Simulation summary

monolayer GeTe (SnS type), fixed-lattice homogeneous switching, at the TS; r²SCAN+rVV10 (remark: not checked against measurements); shortest Ge–Te bond length for 5-coordinate Ge 2.69 Å; max d(Ge-Te) for CN(Ge) = 5 3.23 Å